* ordered W$_{2.5}$Mo$_{2.5}$Ge$_{3}$ (P1, triclinic), neutral germanium-site vacancy (next to 5 Mo and 5 W), 32-atom supercell, elemental reference states: SOGGA (remark: doubtful: it includes the strain energy of another functional's geometry) E$_{f}$ 2.60 eV
* ordered Sn$_{0.6}$Ge$_{0.2}$Si$_{0.2}$ (Cm, monoclinic), neutral tin-site vacancy (site 3 of 6), 30-atom supercell, elemental reference states: vdW-DF2 (remark: doubtful) E$_{f}$ 1.62 eV